First-principles data

DFT-r2SCAN gives an O atom (bonded to 3 In and 1 Zn at 1.96 to 2.30 Å) in amorphous InGaZnO4 of low density (5.53 g/cm³) (defect-free, quenched sample 1) (remark: such values missed their lab check; a learned potential made the glass) a ¹⁷O NMR quadrupolar coupling parameter C_Q of 3.17 MHz and an EFG tensor asymmetry of 0.34.